## layered perovskite IrO4Sr2, calculated at 300 K
DFT (r2SCAN) results
third- to second-order force ratio F3/F2 in percent at classical thermal displacements: 17
percentage of the inverse lifetime of heat-carrying phonons due to four-phonon collisions: 16
percentage of lattice thermal conductivity from wave-like tunnelling: 16

## GeLu2O5 (Pnma, No. 62), calculated at 600 K
DFT (r2SCAN) results
third- to second-order force ratio F3/F2 in percent at classical thermal displacements: 20
percentage of the inverse lifetime of heat-carrying phonons due to four-phonon collisions: 6
percentage of lattice thermal conductivity from wave-like tunnelling: 15

## CdIn4P4S (R3m, No. 160), calculated at 600 K
r2SCAN+rVV10 results
third- to second-order force ratio F3/F2 in percent at classical thermal displacements: 26
percentage of the inverse lifetime of heat-carrying phonons due to four-phonon collisions: 36
percentage of lattice thermal conductivity from wave-like tunnelling: 1

## ZnAs2O4 (P21/c), at 300 K
r2SCAN+rVV10 results
third- to second-order force ratio F3/F2 in percent at classical thermal displacements: 16
percentage of the inverse lifetime of heat-carrying phonons due to four-phonon collisions: 11
percentage of lattice thermal conductivity from wave-like tunnelling: 7

## Cr5NiS8 (P2/m, No. 10), calculated at 300 K
DFT (r2SCAN) results
third- to second-order force ratio F3/F2 in percent at classical thermal displacements: 16
percentage of the inverse lifetime of heat-carrying phonons due to four-phonon collisions: 5
percentage of lattice thermal conductivity from wave-like tunnelling: 4

## LiSbF6 (R-3), at 300 K
DFT (r2SCAN) results
third- to second-order force ratio F3/F2 in percent at classical thermal displacements: 17
percentage of the inverse lifetime of heat-carrying phonons due to four-phonon collisions: 15
percentage of lattice thermal conductivity from wave-like tunnelling: 17

## As3In5Se3 (Pmm2, No. 25), calculated at 300 K
r2SCAN+rVV10 results
third- to second-order force ratio F3/F2 in percent at classical thermal displacements: 19
percentage of the inverse lifetime of heat-carrying phonons due to four-phonon collisions: 35
percentage of lattice thermal conductivity from wave-like tunnelling: 3

## SnTa3 (Pm-3n, No. 223), calculated at 600 K
DFT (r2SCAN) results
third- to second-order force ratio F3/F2 in percent at classical thermal displacements: 19
percentage of the inverse lifetime of heat-carrying phonons due to four-phonon collisions: 20
percentage of lattice thermal conductivity from wave-like tunnelling: 9

## CrS3Sc (R-3, No. 148), calculated at 600 K
DFT (r2SCAN) results
third- to second-order force ratio F3/F2 in percent at classical thermal displacements: 24
percentage of the inverse lifetime of heat-carrying phonons due to four-phonon collisions: 8
percentage of lattice thermal conductivity from wave-like tunnelling: 8

## Mg7NiO8 (P4/mmm, No. 123), calculated at 600 K
r2SCAN+U results
third- to second-order force ratio F3/F2 in percent at classical thermal displacements: 19
percentage of the inverse lifetime of heat-carrying phonons due to four-phonon collisions: 11

## CaF8HfLi2 (I-4, No. 82), calculated at 300 K
DFT (r2SCAN) results
third- to second-order force ratio F3/F2 in percent at classical thermal displacements: 18
percentage of the inverse lifetime of heat-carrying phonons due to four-phonon collisions: 7
percentage of lattice thermal conductivity from wave-like tunnelling: 12

## As2O8Pd3 (P-1, No. 2), calculated at 300 K
DFT (r2SCAN) results
third- to second-order force ratio F3/F2 in percent at classical thermal displacements: 17
percentage of the inverse lifetime of heat-carrying phonons due to four-phonon collisions: 15
percentage of lattice thermal conductivity from wave-like tunnelling: 2

## Ba2Ni7F18 (P-1), at 300 K
r2SCAN+U results
third- to second-order force ratio F3/F2 in percent at classical thermal displacements: 21
percentage of the inverse lifetime of heat-carrying phonons due to four-phonon collisions: 6
percentage of lattice thermal conductivity from wave-like tunnelling: 15

## Yb2O2(CN2) (P-3m1), at 600 K
DFT (r2SCAN) results
third- to second-order force ratio F3/F2 in percent at classical thermal displacements: 22
percentage of the inverse lifetime of heat-carrying phonons due to four-phonon collisions: 21
percentage of lattice thermal conductivity from wave-like tunnelling: 10

## GeO8Zr3 (I-42m, No. 121), calculated at 600 K
DFT (r2SCAN) results
third- to second-order force ratio F3/F2 in percent at classical thermal displacements: 18
percentage of the inverse lifetime of heat-carrying phonons due to four-phonon collisions: 15
percentage of lattice thermal conductivity from wave-like tunnelling: 29

## Y2Pd2O5 (P42/m), at 600 K
DFT (r2SCAN) results
third- to second-order force ratio F3/F2 in percent at classical thermal displacements: 22
percentage of the inverse lifetime of heat-carrying phonons due to four-phonon collisions: 16
percentage of lattice thermal conductivity from wave-like tunnelling: 16

## BaNiO7P2 (P-1, No. 2), calculated at 600 K
r2SCAN+U results
third- to second-order force ratio F3/F2 in percent at classical thermal displacements: 19
percentage of the inverse lifetime of heat-carrying phonons due to four-phonon collisions: 25
percentage of lattice thermal conductivity from wave-like tunnelling: 28

## trirutile Fe2O6Te, calculated at 600 K
r2SCAN+U results
third- to second-order force ratio F3/F2 in percent at classical thermal displacements: 19
percentage of the inverse lifetime of heat-carrying phonons due to four-phonon collisions: 7
percentage of lattice thermal conductivity from wave-like tunnelling: 8

## Mg6MnS8 (Fm-3m, No. 225), calculated at 300 K
DFT (r2SCAN) results
third- to second-order force ratio F3/F2 in percent at classical thermal displacements: 18
percentage of the inverse lifetime of heat-carrying phonons due to four-phonon collisions: 9
percentage of lattice thermal conductivity from wave-like tunnelling: 9

## CuDy2O14S2Te2 (P-1, No. 2), calculated at 300 K
DFT (r2SCAN) results
third- to second-order force ratio F3/F2 in percent at classical thermal displacements: 13
percentage of the inverse lifetime of heat-carrying phonons due to four-phonon collisions: 15
percentage of lattice thermal conductivity from wave-like tunnelling: 12

## MgZn2Se3 (Cc), at 600 K
DFT (r2SCAN) results
third- to second-order force ratio F3/F2 in percent at classical thermal displacements: 30
percentage of the inverse lifetime of heat-carrying phonons due to four-phonon collisions: 23

## LaAuOS (Cmme), at 300 K
DFT (r2SCAN) results
third- to second-order force ratio F3/F2 in percent at classical thermal displacements: 19
percentage of the inverse lifetime of heat-carrying phonons due to four-phonon collisions: 18
percentage of lattice thermal conductivity from wave-like tunnelling: 4

## Hf2O6Ti (P42/mnm, No. 136), calculated at 600 K
DFT (r2SCAN) results
third- to second-order force ratio F3/F2 in percent at classical thermal displacements: 20
percentage of the inverse lifetime of heat-carrying phonons due to four-phonon collisions: 22
percentage of lattice thermal conductivity from wave-like tunnelling: 24

## Gd2MoO3(SeO3)3 (P-1), at 300 K
DFT (r2SCAN) results
third- to second-order force ratio F3/F2 in percent at classical thermal displacements: 14
percentage of the inverse lifetime of heat-carrying phonons due to four-phonon collisions: 4
percentage of lattice thermal conductivity from wave-like tunnelling: 9